Compound & System & Method & Remark & E$_{seg}$ at the most stable segregation site, relative to an interstitial site in bulk Mo (negative if bound) [eV] \\
\hline
N-doped Σ5 (310)[001] symmetric tilt grain boundary of bcc Mo & 1 solute atom per 0.78 nm² & r2SCAN meta-GGA & this method missed its lab check & -1.88 \\